Calculated properties

α-cristobalite SiO2(101) with 4.9 single silanols per nm², band of the umbrella of CH3 bonded to N (6 modes per cell) at the reacting site after the step O-SiMe3* + Sn(NMe2)4 → O-Sn(NMe2)3* + SiMe3(NMe2) (earlier: SiMe3(NMe2) binds at O-H and loses NMe2 as HNMe2), 1.6 nm² cell by r²SCAN+rVV10 (remark: such values missed their lab check in r2SCAN+rVV10; the product may have lower forms) -> min. harmonic freq. in the band 1424 cm-1, maximum harmonic wavenumber among the band's modes 1460 cm-1
Ir(111) (clean), band of the skeletal bend at C bonded to three C and Ru (the higher in wavenumber of 2 such; 2 modes per cell) at the reacting site after the step Ru(EtCp)2 → C14H17Ru* + H* (Ru(EtCp)2 dissociates at a C-H bond of an ethyl's CH3), A$_{cell}$ = 1.0 nm² by r²SCAN+rVV10 (remark: such values missed their lab check in r2SCAN+rVV10; the product may have lower forms) -> min. harmonic freq. in the band 655 cm-1, maximum harmonic wavenumber among the band's modes 689 cm-1
clean Si(001)-(2×1) surface, band of the bend of CH bonded to three Si (mixed with the scissor of AsH2 bonded to Si; 3 modes per cell) at the reacting site after the step AsH3(g) → AsH2* + H* (at the two atoms of one dimer (bare Si and bare C)), A$_{cell}$ = 2.4 nm² by r²SCAN+rVV10 (remark: the product may have lower forms) -> min. harmonic freq. in the band 953 cm-1, maximum harmonic wavenumber among the band's modes 972 cm-1
Ru(0001) (clean), band of the bend of CH bonded to two C and Ru (mixed with the bend of CH bonded to two C; the 3rd highest in wavenumber of 6 such; 2 modes per cell) at the reacting site before the step C5H5* + H* → CpH (earlier: CpH dissociates at a bond to H), A$_{cell}$ = 1.0 nm² by r²SCAN+rVV10 (remark: such values missed their lab check in r2SCAN+rVV10) -> min. harmonic freq. in the band 1033 cm-1, maximum harmonic wavenumber among the band's modes 1056 cm-1
OH-terminated α-Al$_2$O$_3$(0001) with 15.3 bridging OH nm⁻², band of the bend of OH bonded to two Al (the 3rd highest in wavenumber of 3 such; 2 modes per cell) at the reacting site after the step Ru(dmbd)(CO)3 → Ru(dmbd)(CO)2* + CO (dmbd = 2,3-dimethylbutadiene), A$_{cell}$ = 1.4 nm² by r²SCAN+rVV10 (remark: such values missed their lab check in r2SCAN+rVV10; the product may have lower forms; less sure, as it couples to atoms that were held) -> min. harmonic freq. in the band 768 cm-1, maximum harmonic wavenumber among the band's modes 783 cm-1
a-InGaZnO$_4$ with 6.9 surface OH sites per nm², band of the umbrella of CH3 bonded to C (3 modes per cell) at the reacting site before the step O-SiH2(NHtBu)* + H2O → O-SiH2(OH)* + tBuNH2 (earlier: SiH2(NHtBu)2 binds at O-H and loses NHtBu as tBuNH2), A$_{cell}$ = 1.2 nm² by r²SCAN+rVV10 (remark: such values missed their lab check in r2SCAN+rVV10; one small patch, and a learned potential made the glass) -> min. harmonic freq. in the band 1377 cm-1, maximum harmonic wavenumber among the band's modes 1406 cm-1, band position in the harmonic approximation with the electric vector perpendicular to the surface 1385 cm-1, harmonic wavenumber ν̃ probed by an in-plane electric field 1391 cm-1
β-Si3N4(0001) with 6.0 NH2 and 6.0 NH per nm², band of the scissor of NH2 bonded to Si (the lower in wavenumber of 2 such; 2 modes per cell) at the reacting site after the step Ru(chd)(CO)3 → Ru(chd)(CO)2* + CO (chd = 1,3-cyclohexadiene), 1.5 nm² cell by r²SCAN+rVV10 (remark: such values missed their lab check in r2SCAN+rVV10; the product may have lower forms) -> min. harmonic freq. in the band 1526 cm-1, maximum harmonic wavenumber among the band's modes 1530 cm-1